formula  symmetry  system  method  remark  result
reaction Ni(iPr-dad)2* + O* → Ni(CH3CH(CH3)NCHCHNC(CH3)CH3)(iPr-dad)* + OH* on Ni(111)  -  iPr-dad: 1,4-diisopropyl-1,4-diazabutadiene  harmonic transition-state theory on optB88-vdW//rev-vdW-DF2  the same calculation in rev-vdW-DF2 missed its lab check on barriers  log10 of the forward rate constant in site⁻¹ s⁻¹ at 200 °C and unit coverages 3.1; log10 of the forward rate constant in site⁻¹ s⁻¹ at 300 °C and unit coverages 4.7; log10 of the forward rate constant in site⁻¹ s⁻¹ at 400 °C and unit coverages 5.9
the reaction CH2OH* → HCHO* + H* on Al-terminated D023-ZrAl3(110)  -  -  rev-vdW-DF2  this method missed its lab check  forward activation barrier from the adsorbed reactant 0.81 eV
pristine (-111) facet of m-HfO2  -  F atom (bonded to Si, and to Hf of the surface; F-Si 1.80 Å, F-surface Hf 2.19 Å) of intact adsorbed SiF4, adsorption density 0.76 nm⁻²  r2SCAN ΔSCF on r2SCAN+rVV10 geometries  its lab check passed, but had no case like this; at best metastable, as a reacted form is lower  binding energy E_b of the fluorine 1s level with respect to the vacuum level of the surface without adsorbates (calibrated to one measured line) 690.82 eV
diamond (space group Fd-3m) doped with 3.12 at.% substitutional tin on carbon sites (5.5×10²¹ atoms/cm³)  -  periodically repeated neutral dopants, lattice constants fixed at the undoped r2SCAN values, no SOC  HSE06 on r2SCAN geometries  not checked against measurements  electron–dopant coupling strength (RMS matrix element × cell volume, Δk = 1.25 Å⁻¹, 0.34 eV from the CB edge) 35 eV Å³
MgZnO2 (Pmc21) with 6.25% of the Mg sites occupied by Sb (1.3×10²¹ cm⁻³)  -  ordered alloy, periodic neutral dopants, undoped r2SCAN lattice, site symmetry m, no SOC  HSE06 on r2SCAN geometries  this method missed its lab check; another form is close in energy, and other methods may prefer it  BM shift (undoped host, RBA, same electron density n) 1.117 eV; electron optical mass (pristine host, rigid-band model, same carrier concentration) 0.488 m₀; unscreened plasma frequency ħω_p (rigid-band model of the undoped host, same electron density) 1.93 eV
the reaction Al(CH3)2Cl* → Al(CH3)Cl* + CH3* on Al/Co-terminated CoAl(110) precovered with 3.3 PF3 per nm²  -  0.91 nm² cell  harmonic transition-state theory on optB88-vdW//rev-vdW-DF2  the same calculation in rev-vdW-DF2 missed its lab check on clean surfaces' barriers; an adsorbate has partly split; may be too fast, as any rise to the separated fragments isn't counted  lg(k_fwd/s⁻¹) at 200 °C 10.3; lg(k_fwd/s⁻¹) at 300 °C 10.6; lg(k_fwd/s⁻¹) at 400 °C 10.8
ML HfOF2 (structure type: NbOI2)  -  geometry optimization started from a polar phase  r2SCAN meta-GGA  the same calculation in r2SCAN+rVV10 missed its lab check; it has no polar well  polar displacement of the metal atoms along the metal–oxygen chains 0.000 Å
Si vacancy near the Si/Si0.75Ge0.25(001) interface, with the Si pseudomorphic  -  Δz = 7.4 Å into Si from interface 1, site with coordination 4 (all Si)  HSE06 hybrid DFT  one site in one model  net spin polarization N↑ − N↓ in charge state 0 0.00 μB; minimum Si–Si distance across the vacancy (q = 0) 3.01 Å
Co  P63/mmc  under uniaxial strain perpendicular to (11-20), in-plane lattice parameters fixed  GGA-PBEsol  past the first instability in PBEsol  minimum acoustic wave modulus ρv_min² (12% strain in tension) -1.5 GPa; minimum acoustic wave modulus ρv_min² (15% strain in tension) -14.5 GPa; minimum acoustic wave modulus ρv_min² (18% strain in tension) -13.2 GPa; minimum acoustic wave modulus ρv_min² (27% strain in tension) -21.5 GPa; minimum acoustic wave modulus ρv_min² (42% strain in tension) -5.7 GPa
transition state of the gas-phase protolysis Pt(CH3)2(cod) + CH3CH(CH3)OH → Pt(CH3CH(CH3)O)(CH3)(cod) + CH4  -  singlet path; cod: 1,5-cyclooctadiene  ωB97X-D3(BJ)  -  magnitude of ν_imag 1382 1/cm; sum of Hirshfeld charges on the atoms of the first reactant 0.18 e
β-Si3N4(10-10) with 4.5 NH2 and 4.5 NH per nm², after replacing 1.5 NH2 per nm² by F  -  reaction NH2(surface) + HF(g) → F(surface) + NH3(g), 1.32 nm² cell  HSE06//r2SCAN+rVV10  not checked against measurements  coverage-averaged reaction energy, 0 → this coverage -1.15 eV; mean energy change of the reaction on going from 0.8 nm⁻² to this coverage -1.14 eV
non-crystalline In-Ga oxide of metal composition In:Ga = 1:5  -  O atom (bonded to 1 In and 3 Ga; 2.83 Å from the defect) at an O vacancy holding two H (charge +2; as one H on metal and a hydroxyl; the missing O was bonded to 3 Ga; nearest metals Ga at 1.9 Å, Ga at 2.2 Å, Ga at 2.3 Å, In at 3.5 Å and Ga at 3.7 Å)  r2SCAN meta-GGA  not checked against measurements; a learned potential made the glass; without the cell's charged background, about 0.2 eV higher per unit of positive charge; with the core hole its sign may differ  initial-state oxygen 1s core-electron binding energy minus its mean value in the film without defects 1.04 eV; ΔE_B(O 1s, initial state) with respect to the same site in the defect-free cell -0.06 eV
stibnite Sb2S3  Pnma  P at an interstitial site (P_i)  HSE06 hybrid DFT  a lower state may be missing; a charge may not be stable; this method missed its lab check  lower end of the stable charge-state range -3 e
Ga1 In1 O4 Zn1  P2/m  W incorporated on the In sublattice next to Sn incorporated on the In sublattice (W_In–Sn_In), ordered cation arrangement, In site with 6 O at 2.19 Å average plus In site with 6 O at 2.19 Å average, magnetization 1 μB in charge state +3, 2 μB in charge state +2, metastable geometry in charge state +3  r2SCAN meta-GGA  the pair isn't bound at some charges; from an extrapolated curve; such values missed their lab check  relaxation energy in charge state +2, from the equilibrium geometry of charge state +3 0.80 eV; S_HR in charge state +2, from the geometry of charge state +3 20
bismuth at the coincidence-lattice interface between Mo(110) and bcc Ta(110)  -  one impurity atom per 0.63 nm², near-coincidence match of 9:8 surface cells, in-plane rotation 19.5°, misfit accommodated by straining the tantalum 1.1% and 1.1%  RPBE  not checked against measurements; an idealized interface, with no sites tried inside the Ta; an atom of the conductor has entered the other material  segregation energy at the most stable site, relative to a substitutional site in bulk Mo (negative = favorable segregation) -0.19 eV
β-Ga2O3  -  Zn incorporated on the Ga sublattice next to C incorporated on the O sublattice (Zn_Ga–C_O), ground-state structure at each charge state q  DD-r2SCAN  the pair may not be bound; its two charges lie on unlike sites or axes; not checked against measurements  (0/−) CTL above the VBM 3.85 eV; shift per unit pressure of the (0/-1) defect level measured from the valence band edge, E_T − E_V 7 meV/GPa; ∂(E_CBM − ε(0/-1))/∂P 38 meV/GPa
(101) surface of α-cristobalite SiO2 with 4.9 Q³ silanols/nm²  -  band of the Hf-O stretch of OH bonded to Hf (mixed with the Hf-O stretch of O bonded to Hf and Si; the lower in wavenumber of 2 such; one mode per cell) at the reacting site after the step Hf-O-H* + SiH(NMe2)3 → Hf-O-SiH(NMe2)2* + HNMe2 (earlier: HfCl4 binds at O-H and loses Cl as HCl, then H2O replaces the grafted group's Cl with OH, releasing HCl (three times)), A_cell = 1.6 nm²  r2SCAN+rVV10  not checked against measurements; the product may have lower forms; less sure, as it couples to atoms that were held  infrared band strength per cell for out-of-plane polarisation 12 km/mol
non-crystalline Ga-Zn oxide of metal composition Ga:Zn = 2:1  -  O atom (bonded to 2 Ga and 1 Zn; 2.72 Å from the defect) at an O vacancy holding one H (charge -1; as H on metal; the missing O was bonded to 2 Ga and 2 Zn; nearest metals Ga at 1.8 Å, Zn at 2.1 Å, Zn at 2.1 Å, Ga at 2.4 Å and Ga at 3.3 Å)  r2SCAN meta-GGA  such values missed their lab check; a learned potential made the glass; metals trap two of the electrons; includes a lasting rearrangement of the glass  nuclear quadrupole coupling constant C_Q of ¹⁷O 5.15 MHz; quadrupole asymmetry parameter η 0.40
a 5-atom Mg cluster on bare β-Mo2N(001)  -  lowest form found, unreacted with the surface  GGA-PBEsol  the same calculation in r2SCAN+rVV10 missed its lab check; a larger cell may hold a lower, longer shape  energy per atom to break the cluster up completely into isolated adatoms on the surface 0.31 eV; single-atom removal energy, referenced to an isolated adatom on the surface 0.37 eV; per-atom energy with the bulk metal as zero -0.44 eV; cohesive energy per atom of the adsorbed cluster, including its bonding to the surface, vs. free atoms (positive = bound) 2.16 eV; E_3 + E_2 − E_N (adsorbed clusters, N the total number of atoms) 0.68 eV
non-crystalline In-Zn oxide of metal composition In:Zn = 5:1  -  mean spectrum of 8 random O atoms, quenched, defect-free, sample ID 3, 1 eV broadening applied, energy calibrant: measured ZnO peak  r2SCAN with half a core hole  not checked against measurements; a learned potential made the glass  cross section at the 1st of 2 maxima in the O K-edge NEXAFS spectrum 0.99 Mb; cross section at the 2nd of 2 maxima in the O K-edge NEXAFS 0.88 Mb
CoCl2(10-14) with a single CoCl2 unit added  -  reaction Co* + 2 Cl* + DME(g) → CoCl2(DME)(g) (DME = 1,2-dimethoxyethane) at the added Co atom (originally bonded to 4 Cl), A = 1.49 nm² per surface cell  rev-vdW-DF2//r2SCAN+rVV10  not checked against measurements  overall reaction energy per removed atom 0.06 eV
octafluorocyclobutane adsorbed on GaN(0001), with NH2 on three in four of the top Ga atoms and NH3 on the rest  -  molecular adsorption, coverage 0.95 nm⁻²  r2SCAN+rVV10  the slab has an unscreened polarization field  adsorbate net charge from Bader analysis -0.03 e; adsorption-induced vacuum level shift 0.01 eV
amorphous In-Ga-Zn oxide (In:Ga:Zn = 2:3:1)  -  O atom (bonded to 1 In, 1 Ga and 1 Zn; 3.79 Å from the defect) at an O vacancy with one H 3.4 Å away (charge -1; as H on metal; the missing O was bonded to 2 In, 1 Ga and 1 Zn; the metals nearest to the vacant site are In at 1.5 Å, In at 1.8 Å, In at 2.6 Å, In at 2.8 Å and Ga at 3.4 Å)  HSE06 on r2SCAN geometries  such values missed their lab check; a learned potential made the glass; metals trap two of the electrons, and in HSE06 such forms are almost never as stable as charge +1  nuclear quadrupole coupling constant C_Q of ¹⁷O -5.07 MHz
Al1 Os1  Pm-3m  I at an interstitial site (I_i), energetically most favorable site, I dislodges Al and takes its place, 8 Os and 7 Al around I, host Al moved off regular sites, for HI decomposing to dissolved I and free H2  r2SCAN meta-GGA  not checked against measurements; the lowest interstitial has a host atom off its site, which may take a high barrier to reach; the small cell strains the interstitial, raising its energy  solution energy E_sol excluding zero-point energy 10.50 eV; E_sol (with ZPE) 10.52 eV
Hf0.75Zr0.25O2 (polar orthorhombic Pca2₁) doped with Al on 6.25% of the cation sublattice and charge-balanced by vacancies on 1.56% of O sites  -  σ = 0, Hf23Zr7Al2O63 SQS (one configuration), homogeneous P reversal through Pbcm, O anions traversing the metal planes  HSE06 on r2SCAN+rVV10 geometries  -  computed band gap (at the transition state) 4.92 eV
the reaction Cu(hfac)2(g) + 5/2 [AlH(CH3)2]3(g) → CuAl(s) + Al(hfac)(CH3)2(g) + 11/2 AlH2(CH3)(g) + 7/2 CH3CCH(g) + 2 CO(g) + 6 HF(g)  -  hfac: hexafluoroacetylacetonate  r2SCAN+rVV10//rev-vdW-DF2  this method missed its lab check, putting depositions too far uphill  ΔE_el for the reaction 14.50 eV; reaction free energy at 200 °C with each gas at 1 bar 2.72 eV; reaction free energy at 300 °C with each gas at 1 bar 0.53 eV; reaction free energy at 400 °C with each gas at 1 bar -1.63 eV
Hf1 O4 Zr1  Pc  W incorporated on the Hf sublattice next to Mg incorporated on the Hf sublattice (W_Hf–Mg_Hf), polar orthorhombic phase, Hf and Zr in alternate (001) planes, charge -1, spin 1/2, about C1 symmetry, nucleus: O with 1 W at 1.92 Å and 2 Zr at 2.11 to 2.19 Å, 1.92 Å from the atom with the most spin  HSE06 hybrid DFT  -  a_iso(¹⁷O) 2.84 MHz; electron–nuclear dipolar coupling constant T for ¹⁷O (A∥ = A_iso + 2T) -4.32 MHz; local spin population from Voronoi analysis 0.021 electrons; l = 1 component of the spin population in the atom's PAW sphere -0.001 electrons
the gas-phase dissociative ionization e⁻ + BMe2(dmae) → BMe(dmae)⁺ + CH3 + 2 e⁻  -  dmae: 2-dimethylaminoethoxo  CCSD(T)//ωB97X-D3(BJ)  not checked against measurements  thermodynamic threshold energy at 0 K 7.84 eV
sinoite (Si2N2O)  -  Cr incorporated on the Si sublattice (Cr_Si), charge 0, spin 1, about C1 symmetry, nucleus: Cr with 1 O at 1.73 Å and 3 N at 1.82 to 1.84 Å, part of the defect and with the most spin  PBEsol on HSE06 geometries  not checked against measurements  ⁵³Cr quadrupole coupling constant -4.12 MHz
Sn-O hydrolysis step in acidic wet etching of SnO2 (modeled by the Sn(OH)F2-OSn(OH)3 cluster) with aqueous H3O⁺  -  reactants plus 3 explicit H2O, etchant conc. 1 M, hydrolysis route  ωB97M-V/SMD//B3LYP-D4  this method missed its lab check; includes the metal's uptake of water; the metal may hold too few waters; forms with a further bridge, which can be much lower, were left out  electronic energy change on forming the reactant complex from the isolated reactants -216.3 kJ mol⁻¹; electronic energy change from isolated reactants to the transition state for tin–oxygen bond cleavage -157.6 kJ mol⁻¹; electronic energy ΔE of the product complex referenced to the free reactants -178.0 kJ mol⁻¹
ZrCp(NMe2)3 adsorbed on a free monolayer of WS2  -  molecular adsorption, coverage 0.72 nm⁻²  r2SCAN+rVV10  -  adsorbate net charge from Bader analysis 0.02 e; adsorption-induced vacuum level shift -0.17 eV
P at the Σ13 (431)[-111] symmetric tilt grain boundary in fcc Cu  -  Γ = 1/0.98 atoms/nm²  r2SCAN meta-GGA  this method missed its lab check  segregation energy at the most stable site, relative to a substitutional site in bulk Cu (negative = favorable segregation) -0.87 eV